First-principles data

* amorphous phase of InGaZnO4 (270 K/ps quench), O atom (neighbours Zn at 1.86 Å (which has 3 O), Ga at 1.88 Å (3 O), Zn at 1.93 Å (4 O); 2.49 Å from the defect) at an O vacancy (charge +1; the missing O was bonded to 1 Ga and 2 Zn; nearest metals Ga at 1.6 Å, Zn at 2.0 Å, Zn at 2.4 Å, Ga at 2.7 Å and Ga at 2.7 Å): DFT (r2SCAN) (remark: not checked against measurements; a learned potential made the glass; this form is never the stable one in HSE06) isotropic ¹⁷O hyperfine constant a_iso -78.0 MHz, principal value of A(¹⁷O) with the smallest magnitude -66.0 MHz, principal value of A(¹⁷O) with the second-largest magnitude -66.0 MHz, largest-magnitude principal value of the ¹⁷O hyperfine tensor -103 MHz